compound  space group  system  measured  method  remark  result
hexagonal NbMoN2Br2  P-6m2  -  -  PET-OMat-S (machine-learned potential)  -  E_form 0.01 eV per atom
La2Ru6InSi3  Pmm2  -  -  SCAN  doubtful: it includes the strain energy of another functional's geometry  E_form -0.47 eV per atom
Li4SrTe2Br2  P4/mmm  -  -  PBE  -  hole eff. mass (directional harmonic avg.) 1.281 mₑ; Hill-averaged shear modulus G_H 6.26 GPa; polycrystalline Young's modulus (Hill) 16.91 GPa; C11 34.40 GPa; C12 7.78 GPa
EuBF4Cl  Pmn21  -  -  PBE+U  -  cell length a 5.164 Å; cell parameter along the b axis 9.034 Å; unit-cell parameter c 4.595 Å
tetragonal Pb3HfSn2O9  P4/mmm  -  -  SevenNet-l3i5 (machine-learned potential)  -  V/N 14.1 Å³/atom
Cd5ZnS6  P3m1  -  -  Stillinger-Weber (force field)  -  V/N 23.9 Å³/atom
trigonal PdCuAl2  P-3m1  -  -  PBE  -  lowest optical phonon frequency at Γ (imaginary shown as negative) 133.3 cm⁻¹
rhombohedral Ti3Mo3Co7  R3m  (11-20) biaxial strain, ε = +0.75%  -  EAM (force field)  -  strain energy E_s 1.284 meV atom⁻¹; average in-plane stress (σ_xx + σ_yy)/2 (tensile > 0) 1.976 GPa
orthorhombic TiMo2Si6  C222  under +4.5% shear between [010] and [001]  -  PBEsol  -  average nearest-neighbor distance ⟨d_NN⟩ 2.506 Å; minimum first-shell coordination distance d_min of Mo 2.520 Å; longest Mo bond length in the first coordination shell 2.728 Å
Zr2SSe3  -  2D slab  -  PBEsol  -  electron affinity 5.62 eV
TlCdFeF6  P-31c  -  -  PBE+U  -  net spin moment 0.00 Bohr magnetons per atom
trigonal HfNb2CN2  P-3m1  -  -  MACE-MPA-0 (machine-learned potential)  without LO-TO splitting  highest Γ-point phonon frequency 515 cm⁻¹
rhombohedral MgTi4O8  R-3m  -  -  MACE-MPA-0 (machine-learned potential)  -  V/N 11.6 Å³/atom
PdNi3Sn4  Pm  +3% biaxial strain in the (100) plane  -  PBEsol  -  cell length a 5.674 Å; cell parameter along the b axis 3.924 Å; unit-cell parameter c 6.178 Å; D_calc 9.143 g cm⁻³; average nearest-neighbor distance ⟨d_NN⟩ 2.554 Å; minimum first-shell coordination distance d_min of Sn 2.496 Å
orthorhombic BaCaZr2O6  Cmmm  -  -  r²SCAN  -  V/N 14.1 Å³/atom
trigonal TeSe  P3221  (0001) biaxial strain, ε = -0.8%  -  PBE+D3(BJ)  -  cell length a 4.134 Å; unit-cell parameter c 11.19 Å; D_calc 6.213 g cm⁻³; average nearest-neighbor distance ⟨d_NN⟩ 2.682 Å; minimum first-shell coordination distance d_min of Te 2.682 Å; longest Te bond length in the first coordination shell 2.682 Å
Ti2NbVO8  Immm  -  -  PBEsol  -  longest Ti bond length in the first coordination shell 1.982 Å
NiIBr  -  sheet, +2% biaxial strain in its plane  -  PBEsol  doubtful  VBM depth below vacuum 5.10 eV
monoclinic HfTaMoC3  C2/c  uniaxially strained by +1% along [010]  -  PBE  -  cell length a 5.498 Å; cell parameter along the b axis 9.618 Å; unit-cell parameter c 5.487 Å; D_calc 11.94 g cm⁻³; average nearest-neighbor distance ⟨d_NN⟩ 2.224 Å; minimum first-shell coordination distance d_min of C 2.210 Å
hexagonal HfTiN2  P-6m2  -  -  TPSS  -  electronic density of states near the Fermi level (within about 0.2 eV) 0.283 states/eV per atom
orthorhombic HfNb3N4  Imm2  -  -  PBE  -  E_form -1.36 eV per atom
hexagonal La2Mn2N3Cl3  P-6m2  -  -  PET-OMat-S (machine-learned potential)  -  E_form -0.96 eV per atom
Mo3SSe3Te2  -  sheet, +1% biaxial strain in its plane  -  LDA  doubtful  electron affinity 4.07 eV
monoclinic GaAsP2S6  P21  -  -  LDA  -  hole eff. mass (directional harmonic avg.) 0.654 mₑ
tetragonal SnSb  P4/mmm  uniaxially strained by +1.5% along [110]  -  r²SCAN  doubtful  avg. Fermi velocity v_F 12.30 10⁵ m/s
rhombohedral Co3NiSi4  R3  uniaxial [1-100] strain of -4.5%, laterally clamped  -  PW91  -  electronic density of states near the Fermi level (within about 0.2 eV) 0.386 states/eV per atom
CsCl-type RbBr  -  -  RbBr (rocksalt, Fm-3m): band gap 7.4 eV  HSE06  -  calculated band gap E_g 5.09 eV
Sc2GaIn3N6  Cm  -2% biaxial strain in the (100) plane  -  PET-OMat-S+D3(BJ) (machine-learned potential)  -  strain energy E_s 9.844 meV atom⁻¹; average in-plane stress (σ_xx + σ_yy)/2 (tensile > 0) -7.126 GPa
orthorhombic Ti3NbSi2Ge2  Pmmm  external pressure of 16 GPa  -  PBEsol  -  V/N 13.8 Å³/atom
monoclinic In2GeSiO7  Cm  uniaxially strained by -1.5% along [100]  -  PBEsol  -  calculated min. direct gap 2.551 eV
tetragonal NbP  I41md  -  -  PET-MAD-S 1.6 (machine-learned potential)  -  V/N 16.0 Å³/atom
tetragonal Cs2Ge2Cl3Br3  P4mm  -  -  HSE06@PBE  -  calculated band gap E_g 1.03 eV